Calculated properties

clean Co(0001), surface Co atom (bonded to H and 9 Co, and to B of the adsorbate; 0.1 Å above the adsorbate-free surface's top heavy atom; one of 2 alike) beside the adsorbed product of the step B2H6 → H* + B2H5* (B2H6 dissociates at its B-H bond), adsorbate coverage of 1.19 per nm²
functional: PBEsol ΔSCF on r2SCAN+rVV10 geometries
remark: its lab check passed, but had no case like this; the product may have lower forms; about the mean of a spin-split line
core-level Co 2p3/2 binding-energy shift (relative to the substrate's own line): -0.13 eV